PbHfO<sub>3</sub> (I4/mcm, tetragonal) | DFT (r2SCAN) | total-energy difference E − E_Imma 4.83 meV/atom
CuIn (Pm-3m, cubic) | optB88-vdW (remark: doubtful: it includes the strain energy of another functional's geometry) | total-energy difference E − E_Imma 46.11 meV/atom
Ca3GeS (Pm-3m) | DFT (LDA) | total-energy difference E − E_Imma 170.6 meV/atom
LaAlO<sub>3</sub> (I4/mcm, tetragonal) | DFT (PBEsol) | total-energy difference E − E_Imma 0.24 meV/atom
orthorhombic perovskite CdTiO<sub>3</sub> (Pnma, orthorhombic) | DFT (PBEsol) | total-energy difference E − E_Imma -10.57 meV/atom